Calculated properties

When orthorhombic ScSiH (Cmcm) is calculated with r2SCAN meta-GGA, the shear modulus of elasticity is 69 GPa and the Young's modulus E is 169 GPa.

We ran r2SCAN meta-GGA on the (01-15) surface of rhombohedral Zr2AsTe (R3m) and found that its surface formation energy is 0.63 J m-2.

We ran r2SCAN meta-GGA on the (100) surface of ordered inverse spinel Zn2SnO4 (P4122) and found that its surface formation energy is 1.18 J m-2.

When Tl2HgSe2 (Pbam) is calculated with HSE06 hybrid DFT, the theoretical bandgap is 0.92 eV.

When the (112) surface of orthorhombic HfTaAs (Pnma) is calculated with r2SCAN meta-GGA, the vacuum work function is 3.94 eV.

We ran vdW-DF-cx on Li4Ca3 (I4/mmm) and found that its mean atomic volume is 29.6 Å³/atom.

We ran r2SCAN+D4 on trigonal PtSeS (P3m1) and found that its bulk modulus B_0 is 45 GPa.

We ran r2SCANh on tetragonal PbTeO3 and found that its net magnetization is 0.00 μ_B/atom.